According to r²SCAN, a V_N–2H complex near the Si2N2O/Si(001) interface (0.2 Å into the Si from interface 1) (remark: one site in one model; not checked against measurements) has a binding energy (positive if bound) relative to 2 separate atoms of interstitial H 4.5 Å into the amorphous Si2N2O (Fermi level at the CBM of Si) of -0.31 eV.